Simulation summary

Mn2FePt3Ni6 (P4/mmm), Ge substituting for Ni (next to 4 Mn, 4 Ni and 4 Pt), 1 in 24; r2SCAN meta-GGA; electronic density of states near the Fermi level (within about 0.4 eV): 0.528 states/eV per atom; degree of spin polarisation around EF: -34.09 %; largest local magnetic moment (spin contribution): 3.769 Bohr magnetons
Mg5Rh4Ga2 (P-1), (001) surface, 7.5 Å film; r2SCAN meta-GGA; electronic density of states near the Fermi level (within about 0.2 eV): 0.415 states/eV per atom
Pt4Cu5 (I4/mmm); HISS; electronic density of states near the Fermi level (within about 0.2 eV): 0.389 states/eV per atom
Ti3VN4 (Cmmm); r2SCAN meta-GGA; lattice constant a: 5.928 Å; lattice constant b: 8.404 Å; c-axis length: 2.973 Å
Ga3Al2P5 (Imm2), (010) slab, 9.6 Å thick; PBEsol+D3(BJ); E_vac − E_CBM: 4.7 eV
Ga7Te10 (R32), substitutional antimony impurity at the tellurium site (site 1 of 5), 1 out of 20; PET-MAD-S 1.6 (machine-learned potential); substitution energy: 1.0 eV
LaScTiIr2 (I-4m2), (100) slab, 6.4 Å thick; DFT (PBEsol); electronic density of states near the Fermi level (within about 0.2 eV): 0.873 states/eV per atom
LiAgCl2 (I-42d), S substituting for Cl, 1 in 16; DFT (PBEsol); M_tot per cell: 1 Bohr magnetons; largest local magnetic moment (spin contribution): 0.328 Bohr magnetons
PrCoGe (P4/nmm), neutral vacant praseodymium site, 24-site supercell, all Δμ = 0 relative to the elemental phases; DFT (PBEsol) (remark: doubtful); E_form: 3.0 eV
Hf2Ni2AlSb (I-42d), (010) slab, 10.5 Å thick; r²SCAN+rVV10 (remark: doubtful: the gap is so narrow that the bands may be crossed or inverted); calculated minimum direct band gap: 0.096 eV
SrAgIn (P31m), substitutional gold impurity at the silver site (next to 3 In and 6 Sr), 1 out of 9; r2SCAN meta-GGA; electronic density of states near the Fermi level (within about 0.4 eV): 0.551 states/eV per atom
Y3RhGa3Sn2 (P-62m); N12; electronic density of states near the Fermi level (within about 0.2 eV): 0.350 states/eV per atom
Ba3La3As2PSe3 (Cm); HSE06 hybrid DFT; average nearest-neighbor distance around P (CN = 6): 3.128 Å; average nearest-neighbor distance around As (CN = 6): 3.164 Å
Nb3Se (Pm-3n); PBEsol+DMFT; largest paramagnetic-state d-shell local moment at long times: 0.057 Bohr magnetons; max. d-shell μ_inst: 1.723 Bohr magnetons; m*/m_band: 1.087
Ti2MoAu (P4/mmm), (110) slab, 11.3 Å thick; MACE-MPA-0 (machine-learned potential); surface energy: 1.9 J m⁻²
D022 TiAl3 (I4/mmm), Sc substituting for Al (site 1 of 2), 1 in 27; HISS; electronic density of states near the Fermi level (within about 0.4 eV): 0.373 states/eV per atom